Computed values

- ruthenium iridium oxide RuIr3O8 in R-3, neutral oxygen vacancy defect (Vac_O) (next to 2 Ir and 1 Ru), pure-element reservoirs, 24-atom supercell: HSE06 (remark: doubtful: it includes the strain energy of another functional's geometry) defect formation energy 3.5 eV
- CV2 in P-3m1, substitutional cadmium on the vanadium site (Cd_V), on 1 of 18 sublattice sites: r²SCAN density of electronic states g(E) within roughly 0.4 eV on either side of the Fermi level 0.526 states/eV per atom
- InAl5 intermetallic in P4/mmm, (110)-oriented surface, 6.3 Å thick layer: r2SCAN+rVV10 (remark: doubtful) density of electronic states g(E) within roughly 0.2 eV on either side of the Fermi level 0.377 states/eV per atom
- PdGa3Sn in P21/m: HSE06 density of electronic states g(E) within roughly 0.2 eV on either side of the Fermi level 0.280 states/eV per atom
- VRuRhZn in F-43m, Ti substituting for V, 1 in 8: optB86b-vdW (remark: doubtful: it includes the strain energy of another functional's geometry) energy of substitution -1.1 eV
- cesium palladium gold oxide Cs2PdAuO4 in Amm2, neutral palladium vacancy defect (Vac_Pd), pure-element reservoirs, 32-atom supercell: HSE06 (remark: doubtful: it includes the strain energy of another functional's geometry) defect formation energy 5.1 eV
- potassium sulfite (K2SO3) in P-3m1, substitutional barium on the potassium site (Ba_K) (site 3 of 3), on 1 of 12 sublattice sites: HISS M_tot per cell 1 Bohr magnetons, maximum local spin moment 0.156 Bohr magnetons
- MnAu2Ag6 in P-1: r²SCAN net magnetic moment μ 0.5 Bohr magnetons per atom
- Ru11Rh3 in P3m1: HSE06 heat of formation 0.0 eV/atom
- Ti2SiGe in Pmmm: GGA-PBEsol density of electronic states g(E) within roughly 0.4 eV on either side of the Fermi level 0.633 states/eV per atom
- ZnSiN2 in I-42d: r2SCANh calculated largest gap near E_F 4.549 eV, calculated energy gap between occupied and unoccupied states 4.549 eV
- Ti4Co intermetallic in I4/m: MACE-MPA-0 (machine-learned potential) volume 15 Å^3/atom
- Sc3As2 in Pnma, (010) surface, 7.7 Å film: HISS (remark: doubtful: it includes the strain energy of another functional's geometry) surface energy γ 1.5 J/m2
- zirconium cobalt nickel antimonide Zr2CoNiSb2 in I-42d, (110)-oriented surface, 4.3 Å thick layer: GGA-PBEsol density of electronic states g(E) within roughly 0.2 eV on either side of the Fermi level 1.444 states/eV per atom
- HoCuPb intermetallic in P63mc: MACE-MPA-0 (machine-learned potential) volume 23 Å^3/atom
- Mg2Cd2Zn4Te3Se5 in Pm: HSE06 mass density 4.926 g/cm³, nearest-neighbor distance averaged over all atoms 2.564 angstrom, lattice parameter a 7.381 angstrom, lattice parameter b 4.270 angstrom, c-axis lattice parameter 14.26 angstrom, angle β between the conventional lattice vectors a and c 100.1 °
- Y6FeIn2 intermetallic in P-62m, substitutional aluminum on the indium site (Al_In), on 1 of 6 sublattice sites: LDA (remark: doubtful: it includes the strain energy of another functional's geometry) energy of substitution 0.5 eV
- Cu2NiSiO5 in C2/m: LDA net magnetic moment μ 0.2 Bohr magnetons per atom
- fergusonite yttrium niobate in C2/c, substitutional gadolinium on the yttrium site (Gd_Y), on 1 of 4 sublattice sites: r²SCAN energy of substitution 0.4 eV
- iron indium sulfide (FeIn2S4) in I-42m: GGA-PBEsol lattice parameter a 5.569 angstrom, c-axis lattice parameter 10.71 angstrom, mass density 4.135 g/cm³, nearest-neighbor distance averaged over all atoms 2.326 angstrom, separation of the closest pair of atoms 2.262 angstrom [experimental value: FeIn2S4 (indite, Fd-3m): density 4.67 g/cm³]
- In3GaSe2S2 in Pm: r2SCAN+D3(BJ) volume 27 Å^3/atom
- KCaSbI6 in P312, (11-20)-oriented surface, 7.8 Å thick layer: r²SCAN ionization energy 6.4 eV
- manganese zirconium sulfide MnZrS3 in P21/m, (001)-oriented surface, 14.4 Å thick layer: PBEsol+DMFT highest long-lived on-site d-electron moment in the paramagnetic (PM) phase 4.490 Bohr magnetons, maximum equal-time d-shell moment 4.536 Bohr magnetons
- Sc5CSe4 in I4/m, Cl substituting for Se, 1 in 12: r2SCAN+SOC density of electronic states g(E) within roughly 0.4 eV on either side of the Fermi level 0.481 states/eV per atom